r²SCAN predicts that Fe7GaAl4 [P-3m1] has a mean Bader charge (Fe) of -0.69 e, a mean Bader charge (Ga) of -0.20 e and a mean Bader charge (Al) of 1.25 e.